First-principles data

DFT-HSE06 predicts that the complex formed by indium-site gallium and oxygen-site nitrogen in bixbyite In₂O₃ (charge +3, spin 1, on the In site with 6 O at a mean 2.19 Å, about C1 symmetry, nucleus: In with 5 O at 2.08 to 2.17 Å, 2.9 Å from the atom with the most spin) (remark: the ground state is unsure; the isotropic part lacks core polarization) has a smallest-magnitude principal component of the indium-115 hyperfine interaction of -17.1 MHz, an intermediate-magnitude principal value of the ¹¹⁵In hyperfine tensor of -23.6 MHz and an A(¹¹⁵In) principal value (largest in magnitude) of -24.4 MHz.